Computed values

Calculations on Al<sub>5</sub>CoTa [No. 123] with HISS yield a C33 of 292.6 GPa, a C44 of 79.98 GPa, a Poisson's ratio (Hill) of 0.247, a v<sub>L</sub> (polycrystal) of 6.657 km s⁻¹, a polycrystalline transverse sound velocity of 3.860 km s⁻¹ and a Θ<sub>D</sub> (elastic) of 518.3 K.
With PBEsol, we obtain for Ru<sub>3</sub>Sc<sub>3</sub>Ge<sub>2</sub>Si [No. 189] a C33 of 215.8 GPa, a C44 of 118.6 GPa, a Poisson's ratio (Hill) of 0.254, a v<sub>L</sub> (polycrystal) of 6.348 km s⁻¹, a polycrystalline transverse sound velocity of 3.647 km s⁻¹ and a Θ<sub>D</sub> (elastic) of 484.3 K.
Calculations on CuTiZr [No. 129] with HSE06 yield a C33 of 168.9 GPa, a C44 of 66.17 GPa, a Poisson's ratio (Hill) of 0.301, a v<sub>L</sub> (polycrystal) of 5.416 km s⁻¹, a polycrystalline transverse sound velocity of 2.889 km s⁻¹ and a Θ<sub>D</sub> (elastic) of 371.5 K.
Calculations on Hf2SnSe4Te2 [P3m1] with r²SCAN+rVV10 yield a C33 of 33.50 GPa, a C44 of 8.15 GPa and a Poisson's ratio (Hill) of 0.252.
With PBEsol, we obtain for Nb<sub>2</sub>Ta<sub>2</sub>CN [No. 156] a C33 of 458.5 GPa, a C44 of 109.5 GPa, a Poisson's ratio (Hill) of 0.291, a v<sub>L</sub> (polycrystal) of 6.049 km s⁻¹, a polycrystalline transverse sound velocity of 3.285 km s⁻¹ and a Θ<sub>D</sub> (elastic) of 458.1 K.
Calculations on KPbSeI [R3m] with PBEsol yield a C33 of 39.33 GPa, a C44 of 17.87 GPa, a Poisson's ratio (Hill) of 0.285, a v<sub>L</sub> (polycrystal) of 2.805 km s⁻¹, a polycrystalline transverse sound velocity of 1.539 km s⁻¹ and a Θ<sub>D</sub> (elastic) of 156.5 K.
With PBEsol, we obtain for Pt<sub>2</sub>BaB<sub>2</sub>C [No. 139] a C33 of 307.7 GPa, a C44 of 69.95 GPa, an intraband plasma frequency ω<sub>p</sub> (isotropic average) of 3.593 eV, a bare in-plane plasma frequency ω<sub>p</sub>,ab of 3.555 eV, a Drude ħω_p (c-axis component) of 3.668 eV and a ρ × λ (directional average) of 26.68 10⁻¹⁶ Ω m².
Calculations on ordered ZrS<sub>1.5</sub>Te<sub>0.5</sub> [No. 156] with r²SCAN+rVV10 yield a C33 of 32.54 GPa, a C44 of 6.29 GPa and a Poisson's ratio (Hill) of 0.262.
With PBEsol, we obtain for MgAgCaSi<sub>2</sub> [No. 119] a C33 of 159.0 GPa, a C44 of 53.91 GPa, a Poisson's ratio (Hill) of 0.229, a v<sub>L</sub> (polycrystal) of 5.856 km s⁻¹, a polycrystalline transverse sound velocity of 3.474 km s⁻¹ and a Θ<sub>D</sub> (elastic) of 426.6 K.
Calculations on HfCo<sub>2</sub>Si<sub>2</sub> [No. 139] with PBEsol yield a C33 of 356.6 GPa, a C44 of 120.5 GPa, a Poisson's ratio (Hill) of 0.267, a v<sub>L</sub> (polycrystal) of 6.308 km s⁻¹, a polycrystalline transverse sound velocity of 3.559 km s⁻¹ and a Θ<sub>D</sub> (elastic) of 501.8 K.
With HSE06, we obtain for TaTi<sub>3</sub>Ge<sub>2</sub> [No. 164] a C33 of 271.7 GPa, a C44 of 72.43 GPa, a Poisson's ratio (Hill) of 0.291, a v<sub>L</sub> (polycrystal) of 5.630 km s⁻¹, a polycrystalline transverse sound velocity of 3.058 km s⁻¹ and a Θ<sub>D</sub> (elastic) of 405.7 K.
With PBEsol, we obtain for ZnLiNO<sub>4</sub> [No. 82] a C33 of 102.1 GPa, a C44 of 37.06 GPa, a Poisson's ratio (Hill) of 0.325, a v<sub>L</sub> (polycrystal) of 6.089 km s⁻¹, a polycrystalline transverse sound velocity of 3.099 km s⁻¹ and a Θ<sub>D</sub> (elastic) of 474.1 K.
With rVV10, we obtain for SnZr<sub>2</sub>S<sub>2</sub>Se<sub>4</sub> [No. 156] a C33 of 40.28 GPa, a C44 of 9.60 GPa and a Poisson's ratio (Hill) of 0.257.
With HISS, we obtain for Ga<sub>2</sub>GeSe [No. 122] a C33 of 105.0 GPa, a C44 of 49.65 GPa, a highest Gamma-point phonon wavenumber of the calculated cell of 309.1 cm⁻¹, a Poisson's ratio (Hill) of 0.244, a v<sub>L</sub> (polycrystal) of 4.784 km s⁻¹ and a polycrystalline transverse sound velocity of 2.785 km s⁻¹.
Calculations on NbCu2Al3 [P4/mmm] with PBEsol yield a C33 of 165.2 GPa, a C44 of 90.21 GPa, an intraband plasma frequency ω<sub>p</sub> (isotropic average) of 5.243 eV, a bare in-plane plasma frequency ω<sub>p</sub>,ab of 5.210 eV, a Drude ħω_p (c-axis component) of 5.310 eV and a ρ × λ (directional average) of 11.49 10⁻¹⁶ Ω m².
Calculations on Sc<sub>2</sub>CdO<sub>4</sub> [No. 111] with B3LYP yield a C33 of 95.94 GPa, a C44 of 33.72 GPa and a Poisson's ratio (Hill) of 0.349.